Within SG4, AlIrZrMg (No. 216) is found to have a direction-averaged hole mass mh (harmonic mean) of 0.620 m_e, a G_Hill of 66.44 GPa, a Hill-averaged Young's modulus of 173.8 GPa, a single-crystal elastic constant C11 of 196.3 GPa and a single-crystal elastic constant C12 of 128.3 GPa.

AuS2Cl (No. 20) was studied in rVV10 (remark: doubtful), where its direction-averaged hole mass mh (harmonic mean) equals 0.757 m_e.

Within r²SCAN, AuRb3I2 (No. 71) is found to have a direction-averaged hole mass mh (harmonic mean) of 3.547 m_e.

Sr2Mg3O5 (Immm) was studied in r²SCAN (remark: doubtful), where its direction-averaged hole mass mh (harmonic mean) equals 3.328 m_e.

Within r²SCAN+D3(BJ), Bi2Ca2Ba3O2 (No. 115) is found to have a direction-averaged hole mass mh (harmonic mean) of 0.215 m_e.

Within GGA-PBEsol, Zn4SSe2Te (No. 160) is found to have a direction-averaged hole mass mh (harmonic mean) of 0.227 m_e, a G_Hill of 28.26 GPa, a Hill-averaged Young's modulus of 73.70 GPa, a single-crystal elastic constant C11 of 106.4 GPa and a single-crystal elastic constant C12 of 42.47 GPa.

Within optPBE-vdW, FrCdICl2 (P4/mmm) is found to have a direction-averaged hole mass mh (harmonic mean) of 0.781 m_e, a G_Hill of 12.74 GPa, a Hill-averaged Young's modulus of 33.01 GPa, a highest zone-center phonon frequency of the computed cell of 168.8 1/cm, a polycrystalline Poisson's ratio ν (Hill average) of 0.296 and a polycrystalline longitudinal sound velocity of 2.950 km/s.

Within r²SCAN+D3(BJ), Ag3TeF (No. 146) is found to have a direction-averaged hole mass mh (harmonic mean) of 0.501 m_e.

Cu3NaSSe (No. 156) was studied in r²SCAN+SOC, where its direction-averaged hole mass mh (harmonic mean) equals 0.593 m_e.

TiAuAl (F-43m) was studied in GGA-PBEsol (remark: doubtful), where its direction-averaged hole mass mh (harmonic mean) equals 1.839 m_e.

Within mTASK, Hf3S5Te (No. 157) is found to have a direction-averaged hole mass mh (harmonic mean) of 0.467 m_e.

Within LDA, GaAl3Te2SeS (No. 8) is found to have a direction-averaged hole mass mh (harmonic mean) of 0.482 m_e.

Within r²SCAN+SOC, IrLiRb2Br6 (No. 164) (remark: doubtful) is found to have a direction-averaged hole mass mh (harmonic mean) of 7.803 m_e.

KBTiO4 (I-4) was studied in GGA-PBEsol (remark: doubtful), where its direction-averaged hole mass mh (harmonic mean) equals 2.098 m_e.

Within r²SCAN+D3(BJ)-ATM, KCsGeCl6 (No. 216) (remark: doubtful) is found to have a direction-averaged hole mass mh (harmonic mean) of 1.635 m_e.

Within mBEEF, CdSrBaTeO6 (No. 8) (remark: doubtful) is found to have a direction-averaged hole mass mh (harmonic mean) of 2.239 m_e.

SnBa2OS3 (No. 71) was studied in optB88-vdW, where its direction-averaged hole mass mh (harmonic mean) equals 0.644 m_e.

GaNaBr3 (No. 12) was studied in r²SCAN (remark: doubtful), where its direction-averaged hole mass mh (harmonic mean) equals 1.990 m_e.

Within rev-vdW-DF2, LaTeCl (No. 186) is found to have a direction-averaged hole mass mh (harmonic mean) of 1.463 m_e, a G_Hill of 16.81 GPa, a Hill-averaged Young's modulus of 44.59 GPa, a single-crystal elastic constant C11 of 61.49 GPa and a single-crystal elastic constant C12 of 31.59 GPa.

Within MS1, TiSi2C3 (No. 156) (remark: doubtful) is found to have a direction-averaged hole mass mh (harmonic mean) of 0.823 m_e.

Zn5MgS2Se4 (No. 8) was studied in GGA-PBEsol, where its direction-averaged hole mass mh (harmonic mean) equals 0.331 m_e, its G_Hill equals 26.35 GPa, its Hill-averaged Young's modulus equals 69.68 GPa, its polycrystalline Poisson's ratio ν (Hill average) equals 0.322 and its polycrystalline longitudinal sound velocity equals 4.659 km/s.

Al3Sc2GaN6 (No. 156) was studied in TASK, where its direction-averaged hole mass mh (harmonic mean) equals 0.787 m_e.

In4ZnP4S (No. 160) was studied in MS1, where its direction-averaged hole mass mh (harmonic mean) equals 0.230 m_e.

CaSrBa2Te4 (No. 10) was studied in r²SCAN, where its direction-averaged hole mass mh (harmonic mean) equals 0.420 m_e.

Within r²SCAN, InKRbF5 (No. 47) (remark: doubtful) is found to have a direction-averaged hole mass mh (harmonic mean) of 3.949 m_e.

Within HSE, Ag2CdSnSe2S2 (Pm) (remark: doubtful: the gap is so narrow that the bands may be inverted) is found to have a direction-averaged hole mass mh (harmonic mean) of 0.247 m_e.

Within GGA-PBEsol, CaBa2B2O6 (No. 166) is found to have a direction-averaged hole mass mh (harmonic mean) of 1.503 m_e.

Within LDA, Li2CdSiTe4 (I-42m) is found to have a direction-averaged hole mass mh (harmonic mean) of 0.342 m_e, a G_Hill of 10.71 GPa, a Hill-averaged Young's modulus of 29.16 GPa, a single-crystal elastic constant C11 of 49.63 GPa and a single-crystal elastic constant C12 of 35.08 GPa.

Within LAK, Al3In2As4Sb (No. 160) is found to have a direction-averaged hole mass mh (harmonic mean) of 0.240 m_e.

RbCdIrBrCl5 (P1) was studied in GGA-PBEsol (remark: doubtful), where its direction-averaged hole mass mh (harmonic mean) equals 2.442 m_e.

Within r²SCAN, LuYLa2O6 (No. 187) is found to have a direction-averaged hole mass mh (harmonic mean) of 1.707 m_e, a highest zone-center phonon frequency of the computed cell of 625.0 1/cm and an E_mix (ref. LaYO3 and LaLuO3, both P-6m2) of 1.987 meV atom⁻¹.

MgSb2F8 (No. 12) was studied in rVV10, where its direction-averaged hole mass mh (harmonic mean) equals 2.017 m_e, its G_Hill equals 18.20 GPa, its Hill-averaged Young's modulus equals 48.67 GPa and its polycrystalline Poisson's ratio ν (Hill average) equals 0.337.